Simulation summary

CaRh2O4 (space group Pnma) was studied in the study of doping limits (r2SCAN, against HSE06's band edges), where its n-type doping limit below the conduction band minimum equals 0.90 eV and its p-type Fermi-level pinning energy above the valence-band maximum equals -2.12 eV.
A (011) slab of Sc2ZrN2 (space group Immm) was studied in r²SCAN, where its electron work function equals 3.19 eV.